Calculated properties

gas-phase dissociative ionization e⁻ + ZnEtPh → ZnPh⁺ + C2H5 + 2 e⁻
functional: r2SCAN-D4//ωB97X-D3(BJ)
remark: not checked against measurements
reaction threshold energy from thermochemistry at 0 K: 9.81 eV

gas-phase dissociative electron attachment e⁻ + AuCl(PMe3) → Au(PMe3) + Cl⁻
functional: ωB97M-V//ωB97X-D3(BJ)
remark: not checked against measurements
reaction threshold energy from thermochemistry at 0 K: 1.13 eV

the gas-phase dissociative electron attachment e⁻ + AlH(SH) → AlH⁻ + SH
functional: r2SCAN-D4//ωB97X-D3(BJ)
remark: not checked against measurements
reaction threshold energy from thermochemistry at 0 K: 2.51 eV

the gas-phase ion-pair formation e⁻ + H2CS → HCS⁺ + H⁻ + e⁻
functional: r2SCAN-D4//ωB97X-D3(BJ)
remark: not checked against measurements
reaction threshold energy from thermochemistry at 0 K: 10.89 eV